Calculated properties

Crystal & Symmetry & Case & Functional & Remark & Result \\
\hline
regular Zn–O bond near the interface between amorphous In$_3$GaZn$_2$O$_8$ and amorphous Al$_2$O$_3$ on top of it & - & 0.6 Å into the amorphous In3GaZn2O8 from interface 2, total charge 0, reaction: Zn-O + H2 → Zn-H + H-O & DFT-r2SCAN & one path at one site in one model; may include a change elsewhere in the stack; the reactants have a lower arrangement; not checked against measurements & energy barrier from the initial state to the transition state 0.14 eV; ΔE$_{rxn}$ -0.89 eV \\
the reaction CHCCH* → CHC* + CH* on Ir(111) & - & - & r2SCAN+rVV10//rev-vdW-DF2 & not checked against measurements & reaction energy for separately adsorbed reactants and products -0.21 eV \\
w-InN & - & O incorporated on the N sublattice ($\mathrm{O_{N}}$), q = +1, defect density 1×10²⁰ cm⁻³, without phonon-carrier scattering, orientational average & PBEsol (partly with r2SCAN force constants) + T-matrix and Boltzmann transport & the same calculation in r2SCAN missed its lab check on dopants that give free carriers; the host's gap nearly or wholly closes in this functional & lattice thermal conductivity κ$_L$ at 300 K in the mass-only approximation for defect scattering 112 W m-1 K-1 \\
the reaction CHNH* → HCN* + H* on Hf/N-terminated HfN(100) & - & - & harmonic transition-state theory on RPBE//rev-vdW-DF2 & the program warned about an electronic state & log10(k$_1$/s⁻¹), forward step, T = 200 °C -0.8; log10(k$_1$/s⁻¹), forward step, T = 300 °C 1.6; log10(k$_1$/s⁻¹), forward step, T = 400 °C 3.4; log₁₀(k_−1/s⁻¹), reverse step, per site with θ = 1 for each reacting adsorbate, T = 300 °C 0.3 \\
gas-phase bond fission of TaFCl yielding TaF + Cl & - & - & PBE0-D3(BJ)//ωB97X-D3(BJ) & not checked against measurements; a ground state's spin is unsure & BDE at 0 K 5.17 eV \\
dissociative attachment of a free electron to GeFI$_2$ (gas phase, products GeI$_2$⁻ and F) & - & - & ωB97M-V//ωB97X-D3(BJ) & not checked against measurements & thermodynamic threshold (T = 0 K) 1.53 eV \\
an O vacancy with added N near the interface of amorphous Al2O3 on amorphous InGaZnO4 & - & 2.4 Å into the amorphous InGaZnO4 from interface 1 & DFT-HSE06 & one site in one model; this method missed its lab check & A$_{iso}$(14N) of the atom with the highest spin population, q = 0 31.5 MHz \\
HfO$_2$ (001) facet (monoclinic, aminated, bridging NH$_2$ density 3.8 nm⁻², bridging OH density 3.8 nm⁻²) after an areal HF uptake of 5.7 nm⁻² & - & periodic surface cell, 1.05 nm² in area & r2SCAN+rVV10 & a rebuilt layer, which a real surface needn't reach; the starting surface has a lower form & pre-modification mean Bader charge of surface Hf that becomes bonded to 1 added F 2.70 e; post-modification mean Bader charge of surface Hf bound to 1 added F 2.75 e; average initial length of the Hf–O back bonds left unbroken by the modification, for surface Hf atoms that bond to 1 added F 2.155 Å; mean d(Hf–O) of intact back bonds, post-modification, surface Hf with 1 added F 2.129 Å \\
hydroxylated anatase TiO2(001), with 4.7 terminal OH per nm² & - & etch step HF(g) → F (on 1 Ti) + H (on 1 O) (HF splitting its H-F bond, starting over Ti and O), 1.28 nm² cell & HSE06-D3(BJ)//r2SCAN+rVV10 & not checked against measurements & pre-reaction adsorption energy, negative for a bound state -0.31 eV; reaction energy ΔE$_r$ from the isolated reactants to the product -0.47 eV \\
rhombohedral ZnInGaO$_4$ & R3m & O vacancy, 1×10^20 uncharged defects per cm³ at O positions with 1 Zn and 3 In in the first shell, ordered lattice, mean over all directions & PBEsol (partly with r2SCAN force constants) + T-matrix and Boltzmann transport & the same calculation in r2SCAN missed its lab check; the real, disordered material conducts heat much less well; a lower structure may have been missed; this charge state may not be the stable one & lattice thermal conductivity κ$_L$ at 200 K 23.5 W m-1 K-1; lattice thermal conductivity κ$_L$ at 400 K 11.6 W m-1 K-1; lattice thermal conductivity κ$_L$ at 600 K 7.87 W m-1 K-1 \\
cubic NiAl & Pm$\bar{3}$m & isolated 3 nm thick (100) slab, 21 atomic layers thick, Al-terminated top and bottom, current in the [011] direction at 300 K & RPBE on rescaled r2SCAN geometries & not checked against measurements & ballistic conductance per unit width for a Fermi level shift of -0.2 eV 39.2 G₀/nm; ballistic conductance per unit width for a Fermi level shift of -0.1 eV 38.6 G₀/nm; ballistic conductance per unit width for a Fermi level shift of +0.1 eV 39.1 G₀/nm; ballistic conductance per unit width for a Fermi level shift of +0.2 eV 39.1 G₀/nm \\
the reaction Ru(CO)3* → Ru(CO)2* + CO* on Ru(10-15) & - & - & harmonic transition-state theory on optB88-vdW//rev-vdW-DF2 & the same calculation in rev-vdW-DF2 missed its lab check on barriers & log10(k$_1$/s⁻¹), forward step, T = 200 °C 13.0; log10(k$_1$/s⁻¹), forward step, T = 300 °C 13.0; log10(k$_1$/s⁻¹), forward step, T = 400 °C 13.1; log₁₀(k_−1/s⁻¹), reverse step, per site with θ = 1 for each reacting adsorbate, T = 300 °C 11.3 \\
non-crystalline Al$_2$O$_3$ with 7.2 surface OH groups per square nanometer & - & reaction O-H* + SiH3Cl → O-SiH2Cl* + H2, 1.11 nm² supercell, gas pressure 10 Pa & transition-state theory on HSE06-D3(BJ)//r2SCAN+rVV10 & r2SCAN+rVV10 missed its lab check on sticking probabilities; a higher saddle may lie on the way; includes a surface proton's move; one patch of a glass that a learned potential made; other bonds change too; the slab has a lower form; with estimated vibrations & log10 of the rate constant from the adsorbed state in s⁻¹ at 250 °C 1.5 \\
gaseous GeH2I & - & name: iodogermyl radical & B2GP-PLYP-D3(BJ)//ωB97X-D3(BJ) & not checked against measurements; probably a little low, as the bonds to iodine come out too short & EA_v 1.62 eV; negative-ion vertical detachment energy 2.97 eV \\
uptake of one C$_2$H$_2$O$_4$ molecule by [Ge(C$_2$O$_4$)(OH)$_2$(H$_2$O)$_2$](aq) to produce [Ge(C$_2$O$_4$)$_2$(H$_2$O)$_2$](aq) with loss of 2 H$_2$O & - & ligand, in any protonation state: oxalate & PBE0-D3(BJ)/SMD//B3LYP-D4 with 12 explicit outer waters & not checked against measurements, and ωB97M-V/SMD's mean absolute error on binding constants is 1.8 log units & log10 equilibrium constant (25 °C) 7.2 \\
gaseous InF2(C2H5) & - & - & HSE06-D3(BJ)//r2SCAN+rVV10 & only r2SCAN+rVV10 has a lab check's verdict & dimerisation energy per dimer, negative if bound -2.05 eV \\